First-principles data

According to transition-state theory with Eckart tunneling on r²SCAN-D4//ωB97X-D3(BJ), the gas-phase protolysis WOF4 + CH3SH → WO(CH3S)F3 + HF (remark: the same calculation in ωB97M-V missed its lab check on rates) has a log₁₀[k∞(100 °C)/(cm³ molec⁻¹ s⁻¹)] of -18.7, a log₁₀[k∞(200 °C)/(cm³ molec⁻¹ s⁻¹)] of -17.7, a log₁₀[k∞(300 °C)/(cm³ molec⁻¹ s⁻¹)] of -17.1 and a log₁₀[k∞(400 °C)/(cm³ molec⁻¹ s⁻¹)] of -16.5.
According to transition-state theory with Eckart tunneling on r²SCAN-D4//ωB97X-D3(BJ), the reaction of BBr₃ with CH₃CH₂OH to form BBr₂OCH₂CH₃ and HBr in the gas phase (remark: the same calculation in ωB97M-V missed its lab check on rates) has a log₁₀[k∞(100 °C)/(cm³ molec⁻¹ s⁻¹)] of -13.8, a log₁₀[k∞(200 °C)/(cm³ molec⁻¹ s⁻¹)] of -14.0, a log₁₀[k∞(300 °C)/(cm³ molec⁻¹ s⁻¹)] of -14.1 and a log₁₀[k∞(400 °C)/(cm³ molec⁻¹ s⁻¹)] of -14.1.
According to transition-state theory with Eckart tunneling on r²SCAN-D4//ωB97X-D3(BJ), the gas-phase protolysis Ru(MeCp)2 + CH3OH → Ru(CH3O)(MeCp) + MeCpH (MeCpH: 1-methylcyclopentadiene) (remark: the same calculation in ωB97M-V missed its lab check on rates) has a log₁₀[k∞(100 °C)/(cm³ molec⁻¹ s⁻¹)] of -40.0, a log₁₀[k∞(200 °C)/(cm³ molec⁻¹ s⁻¹)] of -33.1, a log₁₀[k∞(300 °C)/(cm³ molec⁻¹ s⁻¹)] of -29.0 and a log₁₀[k∞(400 °C)/(cm³ molec⁻¹ s⁻¹)] of -26.5.
At the transition-state theory with Eckart tunneling on PBE0-D3(BJ)//ωB97X-D3(BJ) level, the reaction of VCl₄ with HI to form VCl₃I and HCl in the gas phase (remark: the same calculation in ωB97M-V missed its lab check on rates) shows a log₁₀[k∞(100 °C)/(cm³ molec⁻¹ s⁻¹)] of -20.3, a log₁₀[k∞(200 °C)/(cm³ molec⁻¹ s⁻¹)] of -18.7, a log₁₀[k∞(300 °C)/(cm³ molec⁻¹ s⁻¹)] of -17.6 and a log₁₀[k∞(400 °C)/(cm³ molec⁻¹ s⁻¹)] of -16.8.
At the transition-state theory with Eckart tunneling on CCSD(T)//ωB97X-D3(BJ) level, the reaction of Ta(CH₃O)₂(OH)₃ with H₂O to form Ta(CH₃O)(OH)₄ and CH₃OH in the gas phase (remark: the same calculation in ωB97M-V missed its lab check on rates; overstated, as the saddle lies below the reactants; its basis overbinds saddles with such heavy atoms, so the barrier is probably too low) shows a log₁₀[k∞(100 °C)/(cm³ molec⁻¹ s⁻¹)] of -13.5, a log₁₀[k∞(200 °C)/(cm³ molec⁻¹ s⁻¹)] of -13.5, a log₁₀[k∞(300 °C)/(cm³ molec⁻¹ s⁻¹)] of -13.5 and a log₁₀[k∞(400 °C)/(cm³ molec⁻¹ s⁻¹)] of -13.4.
According to transition-state theory with Eckart tunneling on CCSD(T)//ωB97X-D3(BJ), the reaction of SiH(CH₃)(NH₂)₂ with NH₃ to form SiH(NH₂)₃ and CH₄ in the gas phase (remark: the same calculation in ωB97M-V missed its lab check on rates) has a log₁₀[k∞(100 °C)/(cm³ molec⁻¹ s⁻¹)] of -38.5, a log₁₀[k∞(200 °C)/(cm³ molec⁻¹ s⁻¹)] of -33.6, a log₁₀[k∞(300 °C)/(cm³ molec⁻¹ s⁻¹)] of -30.3 and a log₁₀[k∞(400 °C)/(cm³ molec⁻¹ s⁻¹)] of -27.9.
At the transition-state theory with Eckart tunneling on ωB97M-V//ωB97X-D3(BJ) level, the gas-phase ligand exchange Ir(acac)(cod) + TiCl4 → Ir(cod)Cl + Ti(acac)Cl3 (acac: acetylacetonate, cod: 1,5-cyclooctadiene) (remark: not checked against measurements; overstated, as the saddle lies below the reactants) shows a log₁₀[k∞(100 °C)/(cm³ molec⁻¹ s⁻¹)] of -15.8, a log₁₀[k∞(200 °C)/(cm³ molec⁻¹ s⁻¹)] of -15.8, a log₁₀[k∞(300 °C)/(cm³ molec⁻¹ s⁻¹)] of -15.8 and a log₁₀[k∞(400 °C)/(cm³ molec⁻¹ s⁻¹)] of -15.8.